Task: estimate the rev-vdW-DF2 result for a 4-atom manganese nucleus on the surface of monolayer MoTe₂ (unreacted with the surface) (remark: the same calculation in r2SCAN+rVV10 missed its lab check; rests on an intact structure that is metastable against reacting with the surface).
Answer: heaped or upright form energy, taken relative to the flat-lying form -0.28 eV